Calculated properties

When the reactant complex of the gas-phase protolysis WH2Cp2 + HCl → WHCp2Cl + H2 (total electron spin 0) is calculated with PBE0-D3(BJ)//ωB97X-D3(BJ) (remark: not checked against measurements), the enthalpy at 298 K relative to the separated reactants is -38.8 kJ/mol.